Relaxed structures from a DFT study of these cases:
- tetrakis(dimethylamido)hafnium adsorbed on a full inhibitor layer of 1-hexyne (bound by BuCCH + OH* → C6H9* + H2O; 5.0 per nm²) on amorphous HfO2 with 6.7 OH per nm²
- the reaction Hf(NMe2)4 → HfC8H24N4(H)* (in which the surface's O-H bond parts, with what it took from the surface in brackets; Hf(NMe2)4 = tetrakis(dimethylamido)hafnium) at a full inhibitor layer of 1-hexyne (bound by BuCCH + OH* → C6H9* + H2O; 5.0 per nm²) on amorphous HfO2 with 6.7 OH per nm²
- the reaction O-H* + Hf(NMe2)4 → O-Hf(NMe2)3* + HNMe2 (Hf(NMe2)4 = tetrakis(dimethylamido)hafnium) at a full inhibitor layer of 1-hexyne (bound by BuCCH + OH* → C6H9* + H2O; 5.0 per nm²) on amorphous HfO2 with 6.7 OH per nm²
- tetrakis(dimethylamido)hafnium adsorbed on a full inhibitor layer of 1-hexyne (bound by BuCCH + OH* → C6H9* + H2O; 5.0 per nm²), less one molecule per cell, on amorphous HfO2 with 6.7 OH per nm²
- the reaction Hf(NMe2)4 → HfC8H24N4(H)* (in which the surface's O-H bond parts, with what it took from the surface in brackets; Hf(NMe2)4 = tetrakis(dimethylamido)hafnium) at a full inhibitor layer of 1-hexyne (bound by BuCCH + OH* → C6H9* + H2O; 5.0 per nm²), less one molecule per cell, on amorphous HfO2 with 6.7 OH per nm²
- the reaction O-H* + Hf(NMe2)4 → O-Hf(NMe2)3* + HNMe2 (Hf(NMe2)4 = tetrakis(dimethylamido)hafnium) at a full inhibitor layer of 1-hexyne (bound by BuCCH + OH* → C6H9* + H2O; 5.0 per nm²), less one molecule per cell, on amorphous HfO2 with 6.7 OH per nm²

They can include metastable forms and reference structures, such as a clean host or a free molecule. Learned potentials proposed many of the starting structures, and made any amorphous part.

A slab (C44H86Hf29N4O57), relaxed in r2SCAN+rVV10 with the first 49 atoms held:
220
Lattice="11.0452 0 0 -0.3012 10.8186 0 0 0 37.5" pbc="T T F"
H 3.936 6.808 6
O 4.147 7.473 6.655
H 0.503 1.544 7.021
H 2.618 3.776 7.005
O 1.034 0.885 7.479
O 1.971 3.436 7.627
H 6.892 8.544 7.691
O 1.544 9.102 7.87
O 9.528 8.735 8.066
Hf 3.057 7.979 8.209
H 4.377 10.627 8.22
O 2.018 6.307 8.3
O 4.565 9.685 8.312
O 6.901 8.257 8.61
Hf -0.088 9.996 8.559
O 10.165 4.413 8.75
Hf 2.333 1.742 8.914
O 4.261 1.958 8.916
Hf 1.026 4.792 8.981
H 6.879 6.044 8.958
O 9.872 0.572 9.287
O 6.962 5.309 9.578
O 7.571 2.533 9.751
Hf 8.725 8.243 9.782
O 1.72 0.124 9.932
Hf 5.617 9.168 10.042
O 1.548 3.061 10.13
Hf 8.717 4.309 10.109
O 3.958 7.954 10.117
Hf 5.618 2.347 10.356
O 9.403 6.454 10.39
O 10.53 9.066 10.431
O 5.564 0.263 10.567
Hf 8.797 1.012 10.78
O 7.66 9.826 10.836
O 0.983 5.385 10.872
O 5.046 4.194 10.951
O 6.887 7.56 10.973
O 9.74 2.813 11.216
Hf 6.206 5.764 11.69
O 1.466 8.172 11.661
Hf 0.733 10.249 11.7
Hf -0.152 6.857 11.828
Hf 0.517 3.438 11.92
O 7.726 4.499 11.956
O 4.279 2.079 12.061
O 6.846 1.814 12.203
Hf 3.387 7.977 12.179
O 5.192 9.052 12.168
O 9.968 0.185 12.256
O 1.003 1.5 12.349
O 4.182 6.122 12.361
O 2.795 10.184 12.537
Hf 5.142 0.291 12.638
O 10.283 5.037 12.589
Hf 7.375 8.704 12.745
Hf 4.05 3.946 12.817
O 9.398 8.1 12.778
O 2.084 4.036 13.183
O 6.748 6.89 13.467
O 6.685 10.469 13.495
Hf 7.479 3.155 13.58
O 5.801 4.322 13.63
O 0.428 9.927 13.714
O 0.393 6.867 13.909
Hf 10.785 1.08 13.989
O -0.042 3.161 14.213
O 8.854 1.753 14.258
O 2.98 8.11 14.251
O 4.43 0.084 14.553
Hf 10.251 5.147 14.572
Hf 10.137 8.617 14.732
O 8.296 4.707 14.817
O 7.925 8.761 14.84
Hf 2.216 10.081 14.76
O 3.879 2.806 14.857
O 6.524 1.911 15.025
H 5.756 4.91 15.037
Hf 7.901 0.16 15.147
O 1.564 1.242 15.075
Hf 1.9 3.345 15.137
O 3.235 5.272 15.298
Hf 7.475 6.663 15.345
Hf 1.886 6.826 15.399
O 9.611 10.535 15.383
O 9.488 6.837 15.599
O 0.775 5.044 15.8
O 0.905 8.648 15.817
O 5.887 5.385 15.934
Hf 4.871 1.455 15.959
O 6.508 0.003 16.674
H 8.101 2.453 16.859
C 2.99 10.574 16.913
H 6.06 9.934 17.044
H 10.277 3.695 17.132
Hf 4.234 4.969 17.061
H 9.425 1.334 17.301
C 6.935 7.612 17.287
C 2.563 3.421 17.426
C 2.895 6.751 17.539
C 8.815 2.18 17.639
C 5.292 2.906 17.726
C 1.729 2.75 18.025
C 9.681 3.379 17.995
C 1.889 7.283 18.005
C 3.441 10.424 18.044
H 9.034 4.23 18.24
H 0.312 1.237 18.279
H -0.162 7.465 18.389
C 6.975 7.996 18.448
H 8.229 1.842 18.497
H 0.78 8.921 18.66
C 0.702 2.111 18.814
C 0.796 7.831 18.781
C 5.583 2.878 18.919
C 10.627 3.111 19.159
C 4.515 5.594 19.215
C 3.919 10.123 19.378
H 7.417 10.529 19.386
H 0.049 4.045 19.486
H 3.996 9.027 19.451
H 8.886 9.586 19.485
H 4.938 10.512 19.501
H 1.164 1.723 19.73
C 7.096 8.442 19.819
H 10.065 2.719 20.009
C 7.908 9.731 19.957
H 7.978 3.341 20.238
C 5.887 2.823 20.332
H 1.067 6.334 20.307
C 0.966 7.424 20.253
H 6.1 8.577 20.254
H 1.986 10.34 20.302
H 6.899 4.712 20.438
C 4.407 5.817 20.416
H 7.565 7.647 20.413
H 3.319 0.934 20.47
C 3.017 10.657 20.498
H 6.073 1.773 20.602
H 1.914 7.829 20.626
H 9.918 7.512 20.718
C 7.081 3.683 20.762
H 4.992 3.137 20.885
H 10.244 0.398 21.021
H 8.808 1.414 20.988
C -0.183 7.883 21.135
H -0.25 8.978 21.111
C 8.096 10.16 21.405
C 9.279 0.576 21.507
H 0.96 4.084 21.857
C 4.279 6.009 21.852
H 3.485 9.063 21.853
C 3.444 10.159 21.872
H 7.116 10.359 21.86
H 8.529 9.332 21.978
H 0.514 2.381 22.087
H 2.222 2.871 22.068
H 3.319 6.495 22.083
H 5.406 7.833 22.074
H 4.467 10.496 22.084
H 9.449 3.956 22.236
H 6.372 6.381 22.207
C 7.307 3.624 22.265
H 4.232 5.029 22.348
C 1.211 3.16 22.402
H 8.502 5.434 22.393
H 9.474 0.887 22.535
C 5.411 6.822 22.49
H 7.39 2.578 22.582
H -0.001 6.311 22.615
C -0.033 7.404 22.573
C 8.553 4.383 22.697
H 6.425 4.027 22.78
H 1.479 10.29 22.776
H 0.891 7.783 23.02
C 2.505 10.614 22.98
H 2.791 0.884 23.068
H 10.18 7.733 23.201
N 1.146 3.346 23.83
H 8.694 4.354 23.78
H 1.987 5.301 23.827
C 5.315 6.905 24.006
H 9.765 10.066 24.032
H 2.797 10.205 23.95
H 7.984 0.648 24.144
H 3.153 3.99 24.103
H 6.349 8.8 24.221
C 2.12 4.317 24.3
H 4.334 7.307 24.288
H 7.405 7.392 24.312
H 5.365 5.896 24.433
C 6.419 7.774 24.595
C 8.415 1.134 25.032
N 9.862 1.122 25.002
H 0.123 10.581 24.981
C 10.074 10.584 24.953
H 8.035 2.158 25.065
H 10.743 5.819 25.105
H 2.981 1.667 25.422
Hf 0.079 2.676 25.42
H 2.038 4.464 25.387
H 9.053 5.971 25.602
H 6.376 7.811 25.685
H 9.719 9.98 25.802
H 8.023 0.594 25.909
C 10.043 5.605 25.915
N 10.019 4.19 26.208
C 2.774 1.564 26.49
H 2.942 0.509 26.76
N 1.426 1.988 26.796
H 10.344 6.198 26.792
H 3.522 2.159 27.038
H 8.055 4.169 26.997
C 9.081 3.871 27.264
H 9.06 2.792 27.457
C 1.153 1.894 28.213
H 9.334 4.373 28.21
H 0.138 2.233 28.441
H 1.248 0.86 28.581
H 1.844 2.513 28.805

A slab (C44H86Hf29N4O57), relaxed in r2SCAN+rVV10 with the first 49 atoms held:
220
Lattice="11.0452 0 0 -0.3012 10.8186 0 0 0 37.5" pbc="T T F"
H 3.936 6.808 6
O 4.147 7.473 6.655
H 0.503 1.544 7.021
H 2.618 3.776 7.005
O 1.034 0.885 7.479
O 1.971 3.436 7.627
H 6.892 8.544 7.691
O 1.544 9.102 7.87
O 9.528 8.735 8.066
Hf 3.057 7.979 8.209
H 4.377 10.627 8.22
O 2.018 6.307 8.3
O 4.565 9.685 8.312
O 6.901 8.257 8.61
Hf -0.088 9.996 8.559
O 10.165 4.413 8.75
Hf 2.333 1.742 8.914
O 4.261 1.958 8.916
Hf 1.026 4.792 8.981
H 6.879 6.044 8.958
O 9.872 0.572 9.287
O 6.962 5.309 9.578
O 7.571 2.533 9.751
Hf 8.725 8.243 9.782
O 1.72 0.124 9.932
Hf 5.617 9.168 10.042
O 1.548 3.061 10.13
Hf 8.717 4.309 10.109
O 3.958 7.954 10.117
Hf 5.618 2.347 10.356
O 9.403 6.454 10.39
O 10.53 9.066 10.431
O 5.564 0.263 10.567
Hf 8.797 1.012 10.78
O 7.66 9.826 10.836
O 0.983 5.385 10.872
O 5.046 4.194 10.951
O 6.887 7.56 10.973
O 9.74 2.813 11.216
Hf 6.206 5.764 11.69
O 1.466 8.172 11.661
Hf 0.733 10.249 11.7
Hf -0.152 6.857 11.828
Hf 0.517 3.438 11.92
O 7.726 4.499 11.956
O 4.279 2.079 12.061
O 6.846 1.814 12.203
Hf 3.387 7.977 12.179
O 5.192 9.052 12.168
O 9.97 0.188 12.254
O 1.006 1.501 12.349
O 4.181 6.124 12.358
O 2.797 10.181 12.536
Hf 5.139 0.292 12.641
O 10.281 5.038 12.59
Hf 7.371 8.705 12.744
Hf 4.05 3.944 12.815
O 9.397 8.1 12.775
O 2.084 4.051 13.185
O 6.752 6.891 13.466
O 6.682 10.47 13.495
Hf 7.472 3.159 13.581
O 5.799 4.332 13.628
O 0.428 9.93 13.71
O 0.393 6.862 13.912
Hf 10.784 1.081 13.987
O -0.039 3.162 14.202
O 8.854 1.759 14.26
O 2.978 8.105 14.256
O 4.421 0.093 14.556
Hf 10.247 5.145 14.575
Hf 10.133 8.618 14.722
O 3.874 2.811 14.822
O 8.292 4.71 14.827
O 7.922 8.762 14.84
Hf 2.214 10.076 14.76
O 6.515 1.911 15.015
Hf 7.897 0.164 15.148
O 1.56 1.244 15.083
Hf 1.902 3.347 15.132
H 5.728 4.946 15.052
O 3.227 5.28 15.332
Hf 7.473 6.671 15.349
Hf 1.876 6.825 15.406
O 9.611 10.533 15.373
O 9.49 6.842 15.601
O 0.767 5.031 15.809
O 0.901 8.653 15.804
O 5.864 5.431 15.938
Hf 4.858 1.477 15.953
O 6.183 10.812 16.653
H 8.123 2.185 16.799
H 10.45 3.139 16.913
C 2.983 10.554 16.92
H 6.024 9.923 17.008
Hf 4.224 5 17.099
C 6.949 7.616 17.302
H 9.317 0.969 17.393
C 2.642 3.371 17.419
C 8.813 1.919 17.603
C 2.817 6.742 17.59
C 5.395 2.959 17.667
C 9.823 3.036 17.805
C 1.852 2.593 17.944
H 9.298 3.991 17.902
H 0.512 0.995 18.046
C 1.815 7.325 18.005
H 10.817 7.734 17.993
C 3.518 10.546 18.026
H 8.199 1.772 18.493
C 6.997 7.968 18.473
C 0.652 7.955 18.606
H 0.786 9.043 18.566
C 0.844 1.843 18.658
C 5.864 3.066 18.799
C 10.719 2.78 19.013
H 5.236 10.614 19.193
C 4.456 5.53 19.279
C 4.166 10.403 19.317
H 0.092 3.715 19.396
H 8.917 9.519 19.545
H 1.299 1.418 19.559
H 4.095 9.342 19.599
H 7.449 10.466 19.629
H 8.334 3.984 19.68
H 10.13 2.332 19.82
C 7.136 8.343 19.864
H 7.082 5.169 20.014
H 0.369 6.379 20.039
C 0.417 7.473 20.041
H 3.959 1.515 20.137
C 6.406 3.138 20.139
C 7.965 9.611 20.082
C 7.489 4.206 20.334
H 6.15 8.458 20.327
C 3.916 0.464 20.444
H 6.814 2.148 20.387
H 7.614 7.511 20.396
H 10.478 7.83 20.368
C 4.388 5.627 20.5
H 2.859 0.225 20.61
H 2.462 7.58 20.682
H 5.581 3.32 20.836
C 1.482 7.927 21.028
H 1.518 9.024 21.042
H 9.869 5.158 21.25
H 10.256 0.339 21.295
H 8.719 1.203 21.341
H 5.76 0.416 21.542
C 8.224 9.88 21.557
C 4.693 0.249 21.736
C 9.273 0.367 21.777
C 7.969 4.274 21.776
H 8.684 6.326 21.821
C 9.064 5.312 21.971
C 4.359 5.671 21.953
H 8.793 9.045 21.984
H 4.302 10.016 22.036
H 8.34 3.293 22.093
H 7.27 9.9 22.098
H 6.245 6.683 22.193
H 4.858 7.753 22.201
H 1.558 2.616 22.294
H 0.709 4.167 22.338
H 3.328 5.787 22.306
H 7.118 4.497 22.43
H 4.7 4.71 22.366
H 1.195 6.308 22.434
C 1.2 7.401 22.428
H 10.843 2.664 22.505
H 4.353 2.204 22.602
C 5.219 6.784 22.562
H 9.427 0.581 22.837
C 0.734 3.162 22.782
H 0.217 7.724 22.781
C 4.236 1.151 22.871
H 9.501 5.261 22.97
H 3.181 0.991 23.107
H 1.945 7.738 23.154
H 10.671 9.714 23.496
H 1.173 0.146 23.625
H 4.81 0.976 23.784
H 6.921 2.586 23.95
C 5.221 6.765 24.083
N 0.895 3.204 24.224
H 2.99 3.506 24.163
C 0.209 10.319 24.205
H 2.035 4.988 24.288
H 7.197 7.617 24.334
H 5.899 8.811 24.341
H 5.508 5.765 24.432
H 4.204 6.935 24.454
H 7.7 1.141 24.608
C 2.082 3.937 24.611
H 7.786 4.8 24.553
C 6.172 7.803 24.667
C 7.454 2.184 24.825
H 0.831 9.622 24.786
N 10.701 0.291 25.054
N 8.648 2.947 25.118
H 8.779 9.74 25.155
Hf 10.567 2.279 25.414
C 8.336 4.337 25.385
H 9.252 4.924 25.526
H 6.742 2.193 25.666
H 2.2 3.923 25.696
H 6.167 7.791 25.759
C 9.469 10.295 25.811
H 7.72 4.459 26.291
H 9.989 9.561 26.444
H 9.156 0.099 26.475
N 0.115 2.62 27.33
H 1.366 0.931 27.364
H 9.998 4.338 27.674
C 1.054 1.753 28.014
C 10.718 3.697 28.188
H 1.959 2.299 28.322
H 0.514 4.329 28.51
H 0.615 1.316 28.924
H 10.23 3.318 29.099

A slab (C44H86Hf29N4O57), relaxed in r2SCAN+rVV10 with the first 49 atoms held:
220
Lattice="11.0452 0 0 -0.3012 10.8186 0 0 0 37.5" pbc="T T F"
H 3.936 6.808 6
O 4.147 7.473 6.655
H 0.503 1.544 7.021
H 2.618 3.776 7.005
O 1.034 0.885 7.479
O 1.971 3.436 7.627
H 6.892 8.544 7.691
O 1.544 9.102 7.87
O 9.528 8.735 8.066
Hf 3.057 7.979 8.209
H 4.377 10.627 8.22
O 2.018 6.307 8.3
O 4.565 9.685 8.312
O 6.901 8.257 8.61
Hf -0.088 9.996 8.559
O 10.165 4.413 8.75
Hf 2.333 1.742 8.914
O 4.261 1.958 8.916
Hf 1.026 4.792 8.981
H 6.879 6.044 8.958
O 9.872 0.572 9.287
O 6.962 5.309 9.578
O 7.571 2.533 9.751
Hf 8.725 8.243 9.782
O 1.72 0.124 9.932
Hf 5.617 9.168 10.042
O 1.548 3.061 10.13
Hf 8.717 4.309 10.109
O 3.958 7.954 10.117
Hf 5.618 2.347 10.356
O 9.403 6.454 10.39
O 10.53 9.066 10.431
O 5.564 0.263 10.567
Hf 8.797 1.012 10.78
O 7.66 9.826 10.836
O 0.983 5.385 10.872
O 5.046 4.194 10.951
O 6.887 7.56 10.973
O 9.74 2.813 11.216
Hf 6.206 5.764 11.69
O 1.466 8.172 11.661
Hf 0.733 10.249 11.7
Hf -0.152 6.857 11.828
Hf 0.517 3.438 11.92
O 7.726 4.499 11.956
O 4.279 2.079 12.061
O 6.846 1.814 12.203
Hf 3.387 7.977 12.179
O 5.192 9.052 12.168
O 9.975 0.181 12.251
O 1.007 1.498 12.344
O 4.18 6.123 12.356
O 2.801 10.185 12.55
Hf 5.145 0.293 12.64
O 10.286 5.039 12.594
Hf 7.376 8.702 12.741
Hf 4.049 3.945 12.814
O 9.4 8.101 12.778
O 2.086 4.028 13.178
O 6.751 6.894 13.465
O 6.686 10.467 13.485
Hf 7.479 3.16 13.581
O 5.8 4.326 13.622
O 0.434 9.928 13.712
O 0.393 6.864 13.917
Hf 10.793 1.081 13.981
O 8.861 1.758 14.236
O -0.034 3.163 14.204
O 2.977 8.106 14.256
O 4.442 0.11 14.563
Hf 10.248 5.151 14.581
Hf 10.139 8.623 14.73
O 8.289 4.726 14.811
O 7.925 8.768 14.841
Hf 2.225 10.09 14.759
O 3.888 2.813 14.87
O 6.539 1.909 15.028
H 5.74 4.953 15.001
Hf 7.908 0.168 15.129
O 1.572 1.235 15.072
Hf 1.898 3.355 15.139
O 3.196 5.258 15.283
Hf 7.473 6.687 15.353
Hf 1.879 6.832 15.412
O 9.615 10.544 15.38
O 9.491 6.848 15.605
O 0.755 5.033 15.831
O 0.904 8.662 15.813
O 5.86 5.437 15.895
Hf 4.885 1.472 15.975
H 10.124 2.343 16.552
O 6.561 0.005 16.686
H 8.648 3.252 16.863
C 3.044 10.55 16.922
Hf 4.229 4.959 17.037
H 6.116 9.928 17.038
C 9.386 2.59 17.318
C 6.914 7.578 17.322
C 2.598 3.359 17.428
C 2.917 6.774 17.537
H 8.879 1.654 17.586
H 0.513 0.918 17.702
C 5.418 3.016 17.663
C 1.853 2.496 17.886
C 2.002 7.449 18.009
C 3.587 10.418 18.016
H 10.701 4.043 18.181
H 0.057 8.189 18.176
C 0.947 1.544 18.493
C 10.061 3.225 18.525
C 6.923 7.743 18.535
C 6.108 2.575 18.579
C 0.998 8.201 18.737
H 1.314 9.248 18.771
H 1.529 0.864 19.122
H 9.313 3.679 19.184
C 4.393 5.369 19.233
H 5.295 10.22 19.187
C 10.898 2.235 19.326
C 4.206 10.132 19.297
H 7.92 1.939 19.426
H 10.366 6.222 19.437
H 4.02 9.07 19.517
H 0.929 5.545 19.639
H 10.256 1.45 19.746
C 6.902 2.202 19.729
H 8.957 8.876 19.835
C 7.034 7.919 19.969
H 7.62 9.996 19.972
C 0.197 6.219 20.097
C 0.778 7.625 20.141
H 4.171 1.248 20.2
H 6.48 1.315 20.209
H 0.327 2.749 20.168
H 7.296 4.263 20.234
C 4.206 5.424 20.443
H 7.375 6.973 20.411
H 6.046 8.102 20.407
C 8.004 9.041 20.352
C 4.051 0.192 20.47
H 2.98 0.039 20.652
C 6.931 3.361 20.737
H 1.724 7.624 20.697
H 0.092 8.291 20.676
H 5.903 3.592 21.024
H 10.392 4.71 21.41
C 10.84 5.705 21.471
H 5.605 10.667 21.501
H 10.117 10.201 21.647
H 8.815 2.886 21.668
C 4.534 10.686 21.737
H 9.028 0.431 21.913
C 3.998 5.432 21.88
H 10.109 6.369 21.941
C 8.246 9.138 21.851
C 7.774 3.064 21.965
H 2.921 5.431 22.098
H 0.656 5.642 22.142
H 4.289 9.669 22.06
H 1.781 2.178 22.196
H 4.226 7.545 22.181
H 8.674 8.194 22.209
C 9.175 10.293 22.196
H 4.385 4.503 22.325
H 7.426 2.136 22.435
H 5.715 6.641 22.376
H 7.29 9.255 22.376
H 7.984 5.152 22.502
H 4.835 1.866 22.569
C 4.642 6.621 22.598
H 0.325 1.307 22.711
H 1.343 9.95 22.691
H 0.367 3.072 22.784
C 4.586 0.846 22.875
C 0.969 2.164 22.942
C 7.704 4.206 22.971
H 0.621 8.366 23.019
H 3.54 0.84 23.194
H 2.353 8.619 23.272
H 9.411 10.334 23.262
H 6.687 4.318 23.357
C 1.365 9.096 23.375
H 5.198 0.604 23.749
H 8.37 4.044 23.82
H 3.195 3.275 23.97
C 4.428 6.587 24.104
N 1.475 2.087 24.297
H 3.356 6.489 24.312
H 4.475 8.73 24.446
H 1.768 4.169 24.512
H 4.899 5.688 24.516
H 8.406 1.596 24.587
C 2.313 3.218 24.625
H 6.047 7.943 24.595
N 1.101 9.507 24.732
C 4.979 7.826 24.799
H 9.724 2.617 25.193
H 8.082 10.023 25.173
C 9.093 1.757 25.433
H 0.417 7.605 25.375
Hf 0.883 0.527 25.46
C 1.151 8.382 25.644
N 9.905 0.587 25.69
H 2.66 3.151 25.658
H 2.142 7.904 25.651
H 4.849 7.776 25.881
C 8.785 10.251 25.991
H 9.404 9.363 26.15
H 3.531 0.371 26.27
H 8.475 2.025 26.304
H 0.936 8.701 26.669
H 8.182 10.407 26.898
C 3.159 0.524 27.292
N 1.721 0.718 27.294
H 3.692 1.395 27.703
H 3.157 10.462 27.88
C 1.188 0.891 28.624
H 0.106 1.029 28.581
H 1.623 1.768 29.125
H 1.395 0.02 29.265

A slab (C36H62Hf28O57), relaxed in r2SCAN+rVV10 with the first 49 atoms held:
183
Lattice="11.0452 0 0 -0.3012 10.8186 0 0 0 32.5" pbc="T T F"
H 3.936 6.808 6
O 4.147 7.473 6.655
H 0.503 1.544 7.021
H 2.618 3.776 7.005
O 1.034 0.885 7.479
O 1.971 3.436 7.627
H 6.892 8.544 7.691
O 1.544 9.102 7.869
O 9.528 8.735 8.066
Hf 3.057 7.979 8.209
H 4.377 10.627 8.22
O 2.018 6.307 8.3
O 4.565 9.685 8.312
O 6.901 8.257 8.61
Hf -0.088 9.996 8.559
O 10.165 4.413 8.75
Hf 2.333 1.742 8.914
O 4.261 1.958 8.916
Hf 1.026 4.792 8.981
H 6.879 6.044 8.958
O 9.872 0.572 9.287
O 6.962 5.309 9.578
O 7.571 2.533 9.751
Hf 8.725 8.243 9.782
O 1.72 0.124 9.932
Hf 5.617 9.168 10.042
O 1.548 3.061 10.13
Hf 8.717 4.309 10.109
O 3.958 7.954 10.117
Hf 5.618 2.347 10.356
O 9.403 6.454 10.389
O 10.53 9.066 10.431
O 5.564 0.263 10.567
Hf 8.797 1.012 10.78
O 7.66 9.826 10.836
O 0.983 5.385 10.872
O 5.046 4.194 10.951
O 6.887 7.56 10.973
O 9.74 2.813 11.216
Hf 6.206 5.764 11.69
O 1.466 8.172 11.661
Hf 0.733 10.249 11.7
Hf -0.152 6.857 11.828
Hf 0.517 3.438 11.92
O 7.726 4.499 11.956
O 4.279 2.079 12.061
O 6.846 1.814 12.203
Hf 3.387 7.977 12.179
O 5.192 9.052 12.168
O 9.971 0.178 12.252
O 1.004 1.495 12.34
O 4.18 6.121 12.355
O 2.802 10.182 12.547
Hf 5.147 0.293 12.638
O 10.285 5.037 12.59
Hf 7.378 8.704 12.741
Hf 4.051 3.949 12.815
O 9.402 8.098 12.777
O 2.089 4.014 13.177
O 6.751 6.896 13.467
O 6.684 10.468 13.489
Hf 7.476 3.159 13.585
O 5.799 4.326 13.63
O 0.434 9.925 13.71
O 0.395 6.861 13.914
Hf 10.79 1.078 13.977
O 8.857 1.754 14.233
O -0.039 3.158 14.2
O 2.977 8.104 14.256
O 4.439 0.116 14.557
Hf 10.245 5.148 14.576
Hf 10.142 8.623 14.731
O 8.287 4.725 14.811
O 7.933 8.772 14.833
Hf 2.228 10.082 14.753
O 3.892 2.82 14.91
O 6.54 1.91 15.042
H 5.746 4.963 15.019
Hf 7.91 0.165 15.133
O 1.572 1.233 15.064
Hf 1.894 3.347 15.139
O 3.203 5.264 15.266
Hf 7.476 6.689 15.353
Hf 1.874 6.824 15.411
O 9.619 10.546 15.384
O 9.494 6.845 15.598
O 0.754 5.026 15.82
O 0.906 8.659 15.816
O 5.865 5.44 15.916
Hf 4.888 1.452 15.986
H 9.973 2.425 16.528
O 6.563 0.002 16.692
C 3.053 10.518 16.908
H 8.509 3.298 16.962
Hf 4.219 4.931 17.029
H 6.143 9.928 17.06
C 9.263 2.606 17.337
C 6.998 7.65 17.311
C 2.547 3.362 17.444
H 0.441 0.93 17.526
H 8.764 1.651 17.55
C 2.851 6.691 17.56
C 5.346 2.987 17.712
C 1.789 2.48 17.842
C 1.915 7.344 18.02
C 3.568 10.278 17.996
H -0.062 7.993 18.236
H 10.606 3.985 18.277
C 0.878 1.483 18.366
C 7.148 7.928 18.494
C 5.983 2.462 18.621
C 9.975 3.14 18.571
C 0.897 8.061 18.763
H 1.163 9.124 18.773
H 1.461 0.745 18.926
C 4.571 5.498 19.165
C 10.831 2.086 19.264
H 9.245 3.536 19.286
C 4.122 9.928 19.288
H 5.213 10.045 19.254
H 7.779 1.775 19.441
H 3.951 8.853 19.446
H 10.196 1.258 19.603
H 0.904 5.422 19.619
H 10.316 6.066 19.597
H 9.308 9.058 19.67
C 6.75 1.987 19.751
C 7.361 8.164 19.908
H 8.017 10.223 19.877
H 6.34 1.044 20.126
H 4.01 0.998 20.245
H 0.258 2.513 20.155
C 0.209 6.067 20.167
C 0.761 7.486 20.182
C 8.389 9.254 20.231
C 4.44 5.633 20.377
H 7.684 7.219 20.365
H 6.406 8.402 20.391
C 3.548 10.752 20.448
H 7.067 3.996 20.48
H 2.463 10.61 20.492
H 1.739 7.506 20.677
H 0.094 8.135 20.758
C 6.758 3.027 20.883
H 5.734 3.17 21.24
H 10.58 4.503 21.515
H 10.677 10.176 21.541
H 8.692 2.495 21.636
C -0.036 5.506 21.56
C 8.691 9.316 21.723
H 5.253 10.364 21.706
H 9.71 0.541 21.835
C 4.274 5.757 21.815
C 4.158 10.369 21.79
C 7.672 2.606 22.023
H 3.286 6.183 22.04
H 5.343 7.61 22.028
H 3.871 9.34 22.035
H 0.894 5.443 22.131
H 10.316 6.137 22.126
H 9.02 8.323 22.056
C 9.745 10.353 22.086
H 4.277 4.761 22.28
H 6.33 6.191 22.298
H 7.765 9.521 22.273
H 7.373 1.615 22.388
C 5.342 6.621 22.494
H 4.366 1.511 22.702
H 8.022 4.582 22.836
C 4.036 0.49 22.91
H 2.948 0.511 23.012
C 7.671 3.604 23.172
H 9.975 10.334 23.153
H 6.663 3.734 23.576
H 4.457 0.189 23.871
H 8.32 3.279 23.987
C 5.126 6.772 23.991
H 4.123 7.176 24.172
H 6.135 8.678 24.185
H 5.148 5.786 24.468
H 7.176 7.287 24.482
C 6.167 7.68 24.631
H 6.007 7.79 25.705
